Calculated properties

formula & system & functional & remark & W-H bond distance [Å] & smallest bonded W–W distance [Å] & maximum W–W bond length [Å] & W–C(ads) bond length [Å] \\
\hline
clean W(110) surface & surface W atom (bonded to H and 10 W, and to C of the adsorbate; level with the adsorbate-free surface's top heavy atom) beside the adsorbed product of the step Cu(acac)2 → Cu(acac)* + acac*, adsorbate coverage of 0.88 per nm² & r²SCAN+rVV10 & the product may have lower forms & 2.06 & 2.65 & 3.19 & 2.48 \\